GLLB-SC run on YGa4InN6 in #156, ε_biax = -0.5% in the (0001) plane finished: theoretical smallest direct gap = 1.687 eV
PBE0@PBE run on AlIn2P3 in #119 finished: theoretical smallest direct gap = 2.567 eV
DFT-HSE06 run on PbSe (lead(II) selenide), two-dimensional crystal, ΔL/L_0 = +1% along the in-plane direction orthogonal to a shortest lattice vector, other dimensions clamped finished: theoretical smallest direct gap = 1.717 eV
RPBE run on CTi3O8 in P3m1 finished: theoretical smallest direct gap = 2.730 eV